[r²SCAN] Ce3Ni2Ga2 [#57]: formation energy = -0.51 eV/atom